Computed values

| Crystal | Theory | Remark | Result |
|---|---|---|---|
| In (101)/cubic CdS (110) contact | r²SCAN+rVV10 with HSE06 band edges | this method failed a lab check: a barrier's change between two metals on one substrate | electron Schottky barrier 0.35 eV; hole Schottky barrier 1.76 eV |
| Co(0001) on LaAlO3(10−14) (rhombohedral perovskite structure) | r²SCAN+rVV10 with HSE06 band edges | - | electron Schottky barrier 1.49 eV |
| ZnO (0001)/ZrW₂ interface | r²SCAN with HSE06 band edges | this method failed its lab check | electron Schottky barrier -1.44 eV; hole Schottky barrier 3.94 eV |
| c-BN (001)/TaNi₂Ga interface | r²SCAN with HSE06 band edges | this method failed its lab check | electron Schottky barrier 2.80 eV; hole Schottky barrier 2.99 eV |
| NiSi₂ (110)/BaWO₄ (001) contact | r²SCAN+rVV10 with HSE06 band edges | this method failed a lab check: a barrier's change between two metals on one substrate | electron Schottky barrier 1.68 eV; hole Schottky barrier 4.53 eV |
| Si (110)/MoB interface | r²SCAN with HSE06 band edges | this method failed its lab check | electron Schottky barrier 0.48 eV; hole Schottky barrier 0.64 eV |
| NbRh₃ (110)/TiS₃ (10-1) contact | r²SCAN+rVV10 with HSE06 band edges | this method failed a lab check: a barrier's change between two metals on one substrate | electron Schottky barrier 0.25 eV; hole Schottky barrier 0.84 eV |
| V2B3 on O-terminated diamond(111) | r²SCAN with HSE06 band edges | this method failed its lab check | electron Schottky barrier 3.77 eV; hole Schottky barrier 1.53 eV |
| Fd-3m HfMo2(110) on Pnma GdGaO3(100) | r²SCAN+rVV10 with HSE06 band edges | this method failed a lab check: a barrier's change between two metals on one substrate; 4f levels left out | electron Schottky barrier 2.31 eV; hole Schottky barrier 3.51 eV |
| Ge (111)/ZrGe interface | r²SCAN with HSE06 band edges | - | electron Schottky barrier 0.16 eV; hole Schottky barrier 0.49 eV |
| InTaO₄ (−111)/CuAu (101) interface | r²SCAN+rVV10 with HSE06 band edges | - | electron Schottky barrier 2.18 eV |
| α-Ga₂O₃ (0001)/ScNi₂ interface | r²SCAN with HSE06 band edges | this method failed its lab check | electron Schottky barrier -0.21 eV; hole Schottky barrier 4.83 eV |